Within HSE06 on r²SCAN geometries, a Zn atom (with a share of the trapped electrons; neighbours O at 1.96 and 1.97 Å; nearest metal Ga at 2.40 Å; 4.02 Å from the defect) at an O vacancy holding one H (charge -1; as H on metal; the missing O was bonded to 1 Ga and 3 Zn; nearest metals Ga at 1.7 Å, Zn at 1.8 Å, Zn at 2.1 Å, Ga at 3.7 Å and In at 3.7 Å) in InGaZnO4 (amorphous, low density, 4.75 g/cm³) (remark: such values missed their lab check; a learned potential made the glass; it may ionize in a larger cell; metals trap two of the electrons, and in HSE06 such forms are almost never as stable as charge +1) is found to have a quadrupole coupling C_Q of ⁶⁷Zn of 35.6 MHz and a field-gradient asymmetry η of 0.65.